- CdSSeSn [P2/m]: mBJ median photon energy of the optical transitions 3.635 eV